First-principles data

gaseous ClCN⁺, doublet, cation of: cyanogen chloride / ωB97X-D3(BJ) / harmonic wavenumber (mode 1 of 4 in ascending order): 360 cm-1 / harmonic wavenumber (mode 2 of 4 in ascending order): 412 cm-1 / harmonic wavenumber (mode 3 of 4 in ascending order): 858 cm-1 / harmonic wavenumber (mode 4 of 4 in ascending order): 2052 cm-1
gaseous SnF4(OMe2), name: (dimethyl ether)tetrafluorotin / binary-encounter-Bethe (BEB) theory on Hartree-Fock orbitals with an ωB97M-V threshold (remark: not checked against measurements) / total electron-impact ionization cross section at 15 eV: 0.192 Å² / total electron-impact ionization cross section at 20 eV: 1.64 Å² / total electron-impact ionization cross section at 30 eV: 5.77 Å² / total electron-impact ionization cross section at 50 eV: 10.2 Å² / total electron-impact ionization cross section at 70 eV: 12.0 Å² / total electron-impact ionization cross section at 100 eV: 12.7 Å²
Bi3 cluster on Ru(0001), lowest-energy structure found, unreacted with the surface / r2SCAN+rVV10 (remark: this method missed its lab check) / binding energy per atom against isolated adatoms (positive if bound): 0.06 eV / energy to detach one atom as an isolated adatom: 0.10 eV / binding energy per atom against free atoms (positive if bound): 4.36 eV
coherently strained Pd on Ag(110), θ = 3 ML / r2SCAN+rVV10 / work function: 4.82 eV / shortest distance from the first layer to substrate Ag: 2.77 Å / Bader charge per atom of the first layer: -0.08 e / magnitude of the top layer's Hirshfeld spin moment per atom: 0.38 μB / top layer's d-band centre relative to the Fermi level: -1.65 eV
amorphous WO₃ with 4.1 × 10¹⁴ OH/cm² (model of W native oxide), reaction O-H* + Hf(MeCp)2Me2 → O-Hf(MeCp)2Me* + CH4 (Hf(MeCp)2Me2 = dimethylbis(methylcyclopentadienyl)hafnium), lateral cell area 1.46 nm², under 10 Pa of gas / transition-state theory on HSE06-D3(BJ)//r2SCAN+rVV10 (remark: r2SCAN+rVV10 missed its lab check on sticking probabilities; one patch of a glass that a learned potential made) / log10 of the rate constant of the reaction from the adsorbed state in s⁻¹ (250 °C): 12.2 / log10 of the reverse rate constant in s⁻¹ (250 °C): -9.2 / log10 of the reaction probability per collision (250 °C): 0.0
Rh (elemental rhodium) (Fm-3m, #225), free-standing (100) slab, 0.76 nm thick,, slab of 4 atomic layers, ordered Cl adlayer (6.9 atoms/nm²) on the top surface, 300 K, transport along [011] / PBEsol on rescaled r2SCAN geometries (remark: not checked against measurements; for the clean film: functionals differ widely on its moments) / ratio to the clean film's ballistic conductance (along the same crystal direction): 0.578
amorphous multicomponent oxide with In, Ga and Zn cations in a mole ratio of 1:3:2, Ga atom (bonded to 5 O; 3.51 Å from the defect) at an O vacancy (charge +2; the missing O was bonded to 2 In and 1 Zn; nearest metals In at 2.2 Å, In at 2.5 Å, Zn at 2.7 Å, Ga at 3.4 Å and Ga at 3.5 Å) / LAK on r2SCAN geometries (remark: such values missed their lab check; a learned potential made the glass; includes a lasting rearrangement of the glass) / quadrupole coupling C_Q of ⁷¹Ga: -9.8 MHz
a free-standing (001) film of 16 cation layers cut from rutile (P42/mnm) TiO2, bare / PBEsol on r2SCAN+rVV10 geometries (remark: not checked against measurements) / surface energy (mean of both faces): 1.35 J/m² / magnitude of the difference between its faces' vacuum levels: 0.01 eV
Ir(211) with adsorbed CH₃C(O)CC(CH)O / rev-vdW-DF2 (remark: this method missed its lab check) / formation energy (against CH4(g), H2O(g) and H2(g)): 4.68 eV
Se on P's site in free-standing monolayer phosphorene / r2SCAN+rVV10 (remark: not checked against measurements) / formation energy when neutral (from solid Se and black P): 0.98 eV / formation energy when neutral (with P from the monolayer itself and the rest from the elements): 1.07 eV
bare W(110), reaction HfCl4 → HfCl3* + Cl* at a full inhibitor layer of trimethoxy(propyl)silane (bound by Si(nPr)(OMe)3 → SiC5H13O2* + CH2O* + ½ H2; 2.0 per nm²), less one molecule per cell,, 1.48 nm² cell / r2SCAN+rVV10 (remark: the reference layer relaxed to a lower form) / Bader charge of the reacting W atom at the transition state: 0.19 e / Bader charge of the reacting Hf atom at the transition state: 2.02 e / Bader charge of the reacting Cl atom at the transition state: -0.65 e
substitutional Be on the W site in amorphous WN, mean value over the sites sampled / PBEsol on r2SCAN geometries (remark: not checked against measurements; a learned potential made the glass; some hops differ from the host atom's; only 2 sites gave a value; sites were chosen for an easy hop of the host's atom) / binding energy to a neighbouring W vacancy (positive if they attract): 0.33 eV
gaseous Hf(OtBu)4⁻, doublet, anion of: tetrakis(tert-butoxo)hafnium / ωB97X-D3(BJ) (remark: the ion is at best metastable) / zero-point energy: 13.651 eV
Gd-doped wurtzite AlN with Gd on 8.33% of cation sites, (0001) film, -3% biaxial strain, one Al₄₄Gd₄N₄₈ SQS / PBEsol (remark: the same calculation in r2SCAN+rVV10 missed its lab check) / electromechanical coupling kt²: 3.4 %
gaseous InF2(NCMe), name: (acetonitrile)difluoroindium / ωB97M-V//ωB97X-D3(BJ) (remark: not checked against measurements) / adiabatic ionization energy: 7.11 eV
Si₃Ge in the P-4m2 structure with 4.17% Ga occupancy of the Si sublattice (1.5×10²¹ cm⁻³), ordered alloy, periodic array of neutral dopants, site beside 2 Si and 2 Ge, at the undoped r2SCAN lattice, site symmetry mm2, no spin-orbit coupling / HSE06 on r2SCAN geometries (remark: this method missed its lab check; another form is close in energy, and other methods may prefer it) / optical effective mass (undoped host with as many holes in rigid bands): 0.375 m_e / unscreened plasma energy (undoped host with as many holes in rigid bands): 2.36 eV